DFT results

According to PET-OMAD-S (machine-learned potential), Mg3ScB8 (space group P6/mmm) has a compression modulus of 162 GPa. At the PET-OMAD-S (machine-learned potential) level, HfSiO (space group P4/nmm) shows a compression modulus of 183 GPa.